r2SCAN+rVV10 run on 3-atom Pt cluster on clean Si(100), p(2×2) asymmetric-dimer reconstruction, putative global minimum, including any reaction with the surface (remark: this method missed its lab check; it reacts with the surface, and a lower structure may well be missing) finished: per-atom energy with the bulk metal as zero = -0.43 eV, binding energy per atom relative to free atoms (positive = bound) = 6.54 eV
r2SCAN+rVV10 run on polar o-phase (Pca21) HfO2 (011) film with 8 layers of metal ions and vacuum on both sides, polar axis c, with 1 × (O²⁻ added on the positive face and O²⁻ taken off on the negative face) per 37 Å² cell (remark: not checked against measurements; it may have no barrier to the lower form; only metastable) finished: bulk-referenced out-of-plane strain between cation planes 1 and 2 (labeled from the face with positive bound polarization charge) = 4.7 %, bulk-referenced out-of-plane strain between cation planes 2 and 3 (labeled from the face with positive bound polarization charge) = -5.1 %, bulk-referenced out-of-plane strain between cation planes 3 and 4 (labeled from the face with positive bound polarization charge) = -4.7 %, bulk-referenced out-of-plane strain between cation planes 4 and 5 (labeled from the face with positive bound polarization charge) = -4.1 %, bulk-referenced out-of-plane strain between cation planes 5 and 6 (labeled from the face with positive bound polarization charge) = 1.0 %, bulk-referenced out-of-plane strain between cation planes 6 and 7 (labeled from the face with positive bound polarization charge) = 0.7 %
scalar-relativistic ωB97M-V run on neon–barium neutral-atom pair in isolation, lowest-lying state found, central collision (b = 0), energy in the centre-of-mass frame (remark: not checked against measurements; the basis may hold a barely bound electron too tightly) finished: distance of closest approach r0 at E = 3000 eV = 0.340 Å
ωB97M-V//ωB97X-D3(BJ) run on gas-phase dissociation MoO2Cl2(py)⁺ (rearranged) → MoO2Cl(py) + Cl⁺, py: pyridine (remark: not checked against measurements) finished: dissociation energy at 0 K = 6.99 eV